compound & space group & theory & film extinction coefficient at 365 nm & thin-film refractive index (n) at λ = 365 nm \\
\hline
Sc2MgZn3 & P-3m1 & r²SCAN, with independent particles & 2.69 & 2.37 \\
Ba$_7$Bi$_3$O$_2$ & No. 139 & r²SCAN, with independent particles & 1.75 & 2.67 \\